DFT results

Q: What does rev-vdW-DF2 give for Ru(C2H4)Cl3 adsorbed on Ru(0001) (remark: some starts fell apart, so it may be short-lived)?
A: The longest Ru-Cl bond length within the adsorbate is 2.63 Å.

Q: What does optB88-vdW//rev-vdW-DF2 give for N2H4* dissociation to NH2NH* + H* on Cl/Mo(110) with 8.9 Cl atoms/nm² (1.12 nm² surface supercell) (remark: the same calculation in rev-vdW-DF2 missed its lab check on clean surfaces' barriers; the barrier may be too high, as the path starts above the reactants' lowest state; the layer rearranges into a higher form than its reference, and a lower one may exist)?
A: The energy of the transition state relative to the gas-phase reactant is 0.67 eV and the energy of the transition state less that on the clean surface, both relative to the gas is 1.76 eV.

Task: estimate the r2SCAN result for an O atom (bonded to 1 In and 3 Zn; 2.73 Å from the defect) at interstitial H (charge -1; as H on metal; nearest metals Ga at 1.6 Å, In at 2.2 Å, Zn at 2.5 Å, In at 3.4 Å and Ga at 3.5 Å) in a-In–Ga–Zn–O with cation ratio In:Ga:Zn = 1:1:4 (remark: not checked against measurements; a learned potential made the glass; usually not the lowest form at this charge; includes a lasting rearrangement of the glass; without the cell's charged background, about 0.2 eV higher per unit of positive charge; with the core hole its sign may differ).
Answer: initial-state O 1s binding-energy shift (relative to its element's mean in the defect-free film) 0.06 eV and initial-state O 1s binding-energy shift (relative to the same atom without the defect) -0.13 eV

Q: What does dielectric-dependent range-separated hybrid r²SCAN give for the P adatom defect in free-standing monolayer WS2 (2H phase)?
A: The most stable charge with Fermi level in mid gap is 0.00 e, the highest stable charge is 1 e and the lowest stable charge is -1 e.

Q: What does r²SCAN on HSE06 geometries give for Ti on Hf's site next to a vacancy of O in monoclinic HfO2 [P21/c] (charge 0, spin 1, on the O site with 3 Hf at a mean 2.08 Å, about C1 symmetry, nucleus: Hf with 6 O at 2.03 to 2.16 Å, 4.08 Å from the atom with the most spin)?
A: The net spin on the atom (in its Voronoi cell) is 0.141 electrons.

Q: What does PBE0-D3(BJ)//ωB97X-D3(BJ) give for the electron-attachment-induced fragmentation of vapor-phase WClBr4 into WBr4⁻ and neutral Cl (remark: not checked against measurements)?
A: The thermochemical threshold energy at 0 K is 0.44 eV.

Q: What does harmonic transition-state theory on r²SCAN+rVV10//rev-vdW-DF2 give for the surface reaction Al(CH3CH(CH2)CH3)Cl2(ads) → Al(CH3CH(CH2)CH3)Cl(ads) + Cl(ads) on aluminum-terminated RuAl(100) (remark: the same calculation in rev-vdW-DF2 missed its lab check on barriers)?
A: The log10 of the forward rate constant in s⁻¹ (200 °C) is 6.4, the log10 of the forward rate constant in s⁻¹ (300 °C) is 7.5, the log10 of the forward rate constant in s⁻¹ (400 °C) is 8.4, the log10 of the backward rate constant in s⁻¹ (300 °C, per site at unit coverages) is 12.2 and the log10 of the reaction probability per collision from the gas (300 °C) is 0.0.

Q: What does r²SCAN-D4//ωB97X-D3(BJ) give for gaseous GaMe(NHtBu) (name: (tert-butylamido)(methyl)gallium) (remark: not checked against measurements)?
A: The vertical ionization energy is 7.25 eV, the adiabatic ionization energy is 5.91 eV, the vertical electron affinity is 0.67 eV, the adiabatic electron affinity is 1.15 eV and the anion vertical detachment energy is 1.47 eV.